Simulation summary

tetragonal TiNb<sub>4</sub>Cu [P4/nmm] was studied in r²SCAN, where its ρ equals 7.95 g/cm3, its energy above the lowest-energy combination of other phases equals 18 meV atom⁻¹, its atomization energy per atom equals 5.73 eV/atom and its Fermi-level density of states equals 1.16 per eV per atom.

TlPb3S3F [R3m] was studied in r2SCAN+rVV10, where its ρ equals 7.86 g/cm3, its energy above the lowest-energy combination of other phases equals 25 meV atom⁻¹ and its atomization energy per atom equals 3.68 eV/atom.

Within r2SCAN+rVV10, LaCu3PO [P4/nmm] is found to have a ρ of 6.91 g/cm3, an energy above the lowest-energy combination of other phases of 17 meV atom⁻¹, an atomization energy per atom of 5.16 eV/atom and a Fermi-level density of states of 0.29 per eV per atom.

Within r2SCAN+rVV10, monoclinic Hg<sub>3</sub>SO<sub>4</sub> [C2] is found to have a ρ of 8.22 g/cm3 and an atomization energy per atom of 2.99 eV/atom.